Computed values

- TiVFeCo [#216], (110) surface, 6.1-Å-thick slab: DFT (PBEsol) DOS within ~0.2 eV of E$_{F}$ 0.856 states/eV per atom, spin polarisation of the electronic states near the Fermi level 8.25 %, highest spin magnetic moment among all atomic sites 0.553 Bohr magnetons
- In2Ga2PSb3 [P3m1], neutral In-on-Ga antisite (next to 1 P and 3 Sb), 32-atom cell, from the pure elements: DFT (PBEsol) ΔE$_{f}$ 0.26 eV
- hexagonal vanadium diboride, (10$\bar{1}$1) surface, 15.6-Å-thick slab: mBEEF workfunction 4.75 eV; vs observed: VB2 (P6/mmm): work function 3.95 eV (thermionic emission)
- Hf$_{3}$NbMn$_{8}$ [#160], neutral Mn-site vacancy (site 3 of 4), 36-atom host supercell, chemical potentials taken from the elemental phases: DFT (PBEsol) ΔE$_{f}$ 2.81 eV
- BaZnIn [#12], (010) surface, 7.5-Å-thick slab: DFT-LDA (remark: doubtful: it includes the strain energy of another functional's geometry) E$_{surf}$ 0.89 J/m²
- Cd2Hg3Te5 [Imm2], (100) surface, 4.6 Å film: HSE06 hybrid DFT theoretical min. direct gap 2.227 eV
- Pb$_{3}$S$_{2}$Se [#15], (010) surface, 19.0-Å-thick slab: r2SCAN meta-GGA E$_{surf}$ 0.41 J/m²
- As8Te3 [C2/m], neutral As vacancy (site 3 of 4), 33-atom cell, Te-rich: rev-vdW-DF2 ΔE$_{f}$ 0.48 eV